According to RPBE, monoclinic GeSi3 (Cm) (-1% uniaxial strain along [001]) has an average electron effective mass of 0.27 m0. According to LDA, Sn3GeSi2N8 (Pm) has an average electron effective mass of 0.29 m0. According to PW91, rhombohedral CdPbTe2 (R3m) has an average electron effective mass of 0.22 m0. According to PBEsol, monoclinic CdHfSi2O7 (C2) (-2.4% biaxial strain in the (100) plane, other dimensions held) has an average electron effective mass of 0.48 m0. According to PBE, cubic HfSn5N8 (F-43m) has an average electron effective mass of 0.13 m0. At the WC level, rhombohedral CdSiO3 (R32) shows an average electron effective mass of 0.25 m0. According to r²SCAN, B1 MgSe has an average electron effective mass of 0.30 m0. At the r²SCAN+rVV10 level, TiPI (P3m1) (remark: doubtful) shows an average electron effective mass of 0.95 m0. At the LDA+U level, ScBi2FeO6 (R3) (remark: not the ground state; doubtful) shows an average electron effective mass of 3.07 m0. At the PBE level, rhombohedral Hf2IrAgSn2 (R3m) (+1.6% uniaxial strain along [1-100], other dimensions held) (remark: doubtful) shows an average electron effective mass of 0.42 m0. At the PBEsol level, monoclinic SrHfTa2O8 (Cm) (-1.5% biaxial strain in the (001) plane) shows an average electron effective mass of 0.88 m0. According to PBEsol, monoclinic PbGe3Si2N8 (C2) has an average electron effective mass of 0.25 m0. At the LDA level, rhombohedral InSbSe2Te (R3m) (remark: doubtful: the gap is so narrow that the bands may be inverted) shows an average electron effective mass of 0.19 m0. In experiments on unstrained SiC (α, wurtzite, P63mc), the electron mass is 0.6 m_e. According to GFN1-xTB (tight binding), 10H-SiC (P3m1) (+3.6% uniaxial strain along [1-100]) has an average electron effective mass of 0.62 m0. At the LDA level, trigonal Ga5AlP6 (P3m1) (+1% uniaxial strain along [1-100]) shows an average electron effective mass of 0.16 m0. At the LDA level, trigonal ScInAl2O6 (P-3m1) (at 3 GPa) shows an average electron effective mass of 0.46 m0.